At the r2SCAN meta-GGA level, ZrNbSiC (P63mc) (on the lattice of ZrNbAlC) shows a resistivity ρ at 300 K of 31.6 uOhm cm.